## loss of H⁺ from the neutral complex [ReO3Cl(H2O)2] to give [ReO3Cl(OH)(H2O)]⁻ in water
PBE0-D3(BJ)/SMD//B3LYP-D4 with 12 explicit outer waters results
remark: the same calculation in ωB97M-V/SMD missed its lab check; the method's mean absolute error on like measurements is 2.2 log units; a species may have a lower form
acid ionization constant (pK_a) at 25 °C: 2.2

## aqueous Ge-Si oxidation by CH3CO3H (SiGe cluster model: GeH3-SiH3), single-step oxidation in 1 M etchant, 3 extra water molecules treated explicitly
r²SCAN-D4/SMD//B3LYP-D4 results
remark: this method missed its lab check; the change with temperature is unreliable; ωB97M-V's barriers for Ge and SiGe are far above those from measured etch rates
log10 k (Eyring, per bond, k in s⁻¹, 80 °C, 1 M etchant): 0.8